DFT results

Task: estimate the DFT-r2SCAN result for ZrRhIrSn (space group I-4m2).
Answer: electrons per atom (filled shells, Zr 4d) 3.0, band centre from the Fermi level (filled shells, Zr 4d) -3.51 eV, electrons per atom (filled shells, Rh 4d) 8.4, band centre from the Fermi level (filled shells, Rh 4d) -3.13 eV, electrons per atom (filled shells, Ir 5d) 8.1 and band centre from the Fermi level (filled shells, Ir 5d) -3.39 eV

Q: What does DFT-r2SCAN give for TiCoPtZn (space group F-43m)?
A: The colour CIELAB (L*) is 79, the colour CIELAB (a*) is -1, the colour CIELAB (b*) is -1 and the colour CIELAB (C*) is 1.

Task: estimate the DFT-r2SCAN result for V5W2Fe (space group I4/mmm).
Answer: states at the Fermi level 0.71 per eV per atom

Q: What does r²SCAN shifted to the HSE06 gap give for Ag2Sc2ZrS6 (space group P-31m)?
A: The refractive index at long wavelengths is 2.87, the electronic permittivity is 8.26, the refractive index at 589 nm is 3.60, the birefringence at long wavelengths is 0.018, the birefringence at 589 nm is 0.255 and the onset of direct absorption at 1 per μm is 2.14 eV.